- Ag12Zn3Ga [P4/mmm], neutral Ag vacancy (site 1 of 5), 32-atom cell: r2SCAN meta-GGA average outward displacement of the defect's nearest neighbors -0.058 Å, maximum displacement of a host atom from its unrelaxed position 0.096 Å
- AlCu$_2$Ni [No. 160], (11$\bar{2}$0) surface, film thickness 6.5 Å: HSE06 hybrid DFT vacuum work function 4.36 eV
- TaMo2CN2 [P-6m2], neutral Mo vacancy, 24-atom cell: r²SCAN+SOC electronic density of states near the Fermi level (within about 0.4 eV) 0.275 states/eV per atom
- HfSe$_3$Tl$_2$ [No. 11]: r²SCAN+rVV10 a 8.145 Å, lattice parameter b 3.884 Å, c 10.62 Å, density ρ 8.217 g/cc, average nearest-neighbour interatomic distance 2.783 Å, β angle of the conventional unit cell 97.37 degrees
- SbZr$_2$ [No. 139], (100) surface, film thickness 10.2 Å: TM electronic density of states near the Fermi level (within about 0.2 eV) 1.069 states/eV per atom
- ordered Ga$_{0.625}$Al$_{0.375}$Te$_{0.375}$Se$_{0.625}$ [No. 156], P replacing Se (P$_{Se}$) (site 5 of 5), 1 out of 15: r²SCAN+rVV10 ΔE$_{sub}$ 1.50 eV
- FeHf$_2$Mn$_3$ [No. 166], neutral Mn on the Hf site (Mn$_{Hf}$), 24-atom host supercell: DFT (PBEsol) electron spin polarization in an energy window around E$_F$ 15.37 %, total spin magnetic moment of the cell 16.82 μ_B, largest atomic spin magnetic moment 3.150 μ_B
- Ag$_5$In [No. 155], Ga replacing In (Ga$_{In}$), 1 out of 4: HSE06 hybrid DFT ΔE$_{sub}$ 0.25 eV